DFT results

We ran MACE-MPA-0 (machine-learned potential) on FeGeNi2 (space group Fm-3m) (remark: without LO-TO splitting) and found that its top zone-centre optical mode is 206 cm^-1.
When MgHg3Te4 (space group P-4m2) is calculated with GGA-PBEsol, the wavenumber of the lowest-lying optical phonon at the Brillouin zone centre (negative if imaginary) is 20.28 cm^-1.
We ran PET-OMat-S (machine-learned potential) on HgMgMn2Te4 (space group Pm) (remark: not the ground state) and found that its ΔEf is -0.31 eV/atom.
When Hf2InZr (space group P4/mmm) is calculated with TM, the cell volume per atom is 21.9 Å^3/atom.
When Ga4GeS2Si (space group I-4) is calculated with vdW-DF2, the E_mix (ref. Ga2GeS and Ga2SiS, both I-42d) is 2.182 meV/atom.
We ran HSE on ScIr2Ga (space group Fm-3m) (-1% biaxial strain in the (110) plane) and found that its cell volume per atom is 14.7 Å^3/atom.
When N (space group P6_3/mmc) (at 1.5 GPa) is calculated with PBEsol+D3(BJ), the cell volume per atom is 16.5 Å^3/atom.
We ran r²SCAN-L on Au3Sb (space group Pmmn) (remark: doubtful: it includes the strain energy of another functional's geometry) and found that its ΔEf is 0.12 eV/atom.
When F6FeV (space group R-3) is calculated with optB88-vdW, the density of states N(E) averaged over approximately EF ± 0.2 eV is 0.618 states/eV per atom, the spin polarization near EF is -100 % and the largest atomic spin magnetic moment is 3.854 μ_B.
We ran r²SCAN on In3Ru2Ta3 (space group P-62m) and found that its ΔEf is -0.12 eV/atom.
When Mg2SiTe4 (space group I-42m) is calculated with r²SCAN+D4, the average ε∞ is 5.818 and the directionally averaged long-wavelength refractive index is 2.412.
When Al3CoNiRu (space group P4mm) is calculated with SCAN, the density of states N(E) averaged over approximately EF ± 0.4 eV is 0.383 states/eV per atom.
When As2Ga3N (space group P3m1) is calculated with GGA-PBEsol, the wavenumber of the lowest-lying optical phonon at the Brillouin zone centre (negative if imaginary) is 52.54 cm^-1.
When ClOSr (space group C2/m) is calculated with HSE06+D3, the average nearest-neighbor distance at the 7-coordinate Sr site is 2.722 Å.
When Al6CoNi2PtRu2 (space group I4mm) is calculated with SCAN, the density of states N(E) averaged over approximately EF ± 0.4 eV is 0.306 states/eV per atom, the spin polarization near EF is 10.88 % and the largest atomic spin magnetic moment is 1.249 μ_B.
We ran PET-OMAD-S (machine-learned potential) on Al4As4GaSb (space group Imm2) and found that its θD from elastic constants is 328.1 K.
When MoNbPtTi (space group F-43m) (on the lattice of TiNbMoCo) is calculated with r²SCAN (remark: without LO-TO splitting), the top zone-centre optical mode is 258 cm^-1.
When Al3NP2 (space group Imm2) (at 5 GPa) is calculated with B1WC, the calculated band gap is 1.01 eV.
When BaNb2O6Sr (space group Fm-3m) (at 5 GPa) is calculated with r²SCAN+rVV10, the density of states N(E) averaged over approximately EF ± 0.2 eV is 0.232 states/eV per atom.
When BiLuO6Sr2 (space group Fm-3m) is calculated with r²SCAN+D3(BJ), the me* is 0.32 m₀.
We ran r²SCAN on CrIn2O8Sb (space group Cmmm) and found that its me* is 1.09 m₀.
We ran r²SCAN+D3(BJ) on BiCl2ScSe2 (space group Cm) and found that its ρ_calc is 4.809 g/cm^3, its ⟨dNN⟩ is 2.617 Å, its a is 25.29 Å, its b lattice parameter is 3.891 Å, its c lattice constant is 7.051 Å and its conventional-cell β is 106.1 deg.
When AlCu2InO4 (space group C2/m) is calculated with GW (G0W0 from HSE06), the calculated band gap is 2.83 eV.
We ran GGA-PBEsol on CaI3K (space group R-3) (remark: doubtful) and found that its hole conductivity effective mass (directional harmonic mean) is 1.014 m₀.